First-principles data

When the aqueous cleavage of the Si-N bond of Si(NH2)2(OH)-NHSiH3 (a cluster model of silicon nitride) by water (helped by NH4⁺) (3 additional explicit water molecules, 1 M etchant, associative mechanism) is calculated with r2SCAN-D4/SMD//B3LYP-D4 (remark: this method missed its lab check), the G_rel of the reactant complex (RC) at 25 °C, with the infinitely separated reactants set to zero is 10.8 kJ mol⁻¹, the Gibbs free energy of the first transition state (Si-O bond formation and H transfer) relative to the separated reactants at 25 °C is 40.4 kJ mol⁻¹, the relative Gibbs energy of intermediate 1 (adduct, 25 °C, separated reactants = 0) is -12.7 kJ mol⁻¹, the relative Gibbs energy of TS2 (hydrogen transfer, 25 °C, separated reactants as zero) is 2.2 kJ mol⁻¹, the ΔG(IM2) relative to isolated reactants (adduct, T = 25 °C) is -7.4 kJ mol⁻¹ and the Int3 adduct free energy vs. free reactants (25 °C) is -5.7 kJ mol⁻¹.